wurtzite manganese monoselenide
functional: DFT-r2SCAN
maximum on-site magnetic moment: 4.26 μB
saturation magnetization: 0.00 T
lowest energy among non-FM spin configurations, referenced to FM: -122.8 meV per magnetic atom